Simulation summary

r2SCAN gives a neutral O vacancy (site 2 of 4) in K3Ta2NbO9 (Cmmm) (30-atom cell, from the pure elements) a defect formation energy of 6.10 eV. PBEsol predicts that a neutral silver vacancy in KAg3CdC6N6 (P312) (34-atom cell) has a mean outward shift of the defect site's first shell of neighbours of 0.215 Å and a largest shift of a host atom of 0.821 Å. HISS predicts that the Ga2Al3As4Sb (010) surface (Imm2) (4.1 Å film) has a calculated smallest direct gap of 2.138 eV. HSE06 predicts that the (10-10) surface of Ca2HfIr3 (P63/mmc) (4.9 Å film) (remark: doubtful: it includes the strain energy of another functional's geometry) has a surface energy of 1.35 J/m2. HISS predicts that the (110) surface of Hf5Mn4Ga (P4/mmm) (4.5 Å film) has a density of states within about 0.2 eV of the Fermi level of 0.391 states/eV per atom, a spin polarisation near the Fermi level of 5.75 % and a largest spin moment on one atom of 4.064 μB. r2SCAN predicts that bromine substituting for sulfur (site 3 of 4) in In5S7 (C2/m) (1 in 21) has a lattice constant a of 12.77 Å, a lattice constant b of 3.802 Å, a lattice constant c of 11.58 Å, a mean distance from the doped site to its 4 nearest neighbours of 3.048 Å and a change in volume per atom of 1.645 %. PBEsol predicts that a (10-11) slab of Gadox (gadolinium oxysulfide) (5.9 Å film) has an electron affinity of 1.76 eV. HISS gives a (100) slab of Ba2MgF6 (about 8 Å thick (on the ordered crystal's own axes), with Br for the outermost F) a calculated band gap of 5.97 eV. HSE06 gives Y6FeSb2 (P-62m) a density of states within about 0.4 eV of the Fermi level of 0.624 states/eV per atom, a spin polarisation near the Fermi level of 28.74 % and a largest spin moment on one atom of 2.891 μB. TASK predicts that the (100) surface of YAgSe2 (P-421m) (9.9 Å film) has an ionization energy of 6.21 eV. r2SCAN predicts that the (100) surface of Zr3GaO (Cmcm) (3.5 Å film) has a mean distance to the nearest neighbour of 2.251 Å, a distance between the film's outermost nuclei of 2.273 Å and a shortest distance between two atoms of 2.064 Å. r2SCAN+D4 gives the Sr2CdTeO6 (010) surface (C2/m) (8.6 Å film) an ionization energy of 6.27 eV.